First-principles data

crystal, symmetry, method, remark, total magnetic moment per atom [Bohr magnetons per atom], observed
ThAl₂Si₂, P3̄m1, DFT (r2SCAN), -, 0.00, -
Y₂PBr₂, P3̄m1, vdW-DF3-opt2, -, 0.00, -
MgGa₂S₄, I4̄, DFT (r2SCAN), -, 0.00, -
Li₃TaMoN₄, R3m, DFT (r2SCAN), -, 0.00, -
CsPdTe, C2/m, r2SCAN+rVV10, -, 0.00, -
GeW₆Mo₁₂Se₃₆, P3̄m1, r2SCAN+rVV10, the magnetic order is undecided, 0.04, -
La₂TbAl₆, P6/mmm, DFT (r2SCAN), 4f moments left out, 0.00, -
CoAl3O6, R-3, DFT (r2SCAN), -, 0.00, -
Heusler Pd₂MnGe, -, DFT (r2SCAN), -, 1.08, saturation moment per atom = 0.8 μB
LiBa₂MoO₆, Fm3̄m, r2SCAN+U, -, 0.10, -
CsInSiO₄, Imm2, r2SCAN+rVV10, -, 0.00, -